We ran GGA-PBEsol on cubic Ir2FeMg (Fm-3m) and found that its Poisson's ratio νH in the Hill approximation is 0.297, its longitudinal sound speed in the polycrystalline material is 4.987 km s⁻¹, its speed of sound (shear waves, polycrystal) is 2.678 km s⁻¹ and its θD from the mean sound velocity is 371.9 K.